Calculated properties

CO on Cl-precovered Mo(110) (8.9 Cl/nm²) (1.12 nm² cell) was studied in rev-vdW-DF2, where its d_min(C–Mo), adsorbate C to surface Mo equals 2.17 Å and its C–O bond distance in the adsorbate equals 1.21 Å.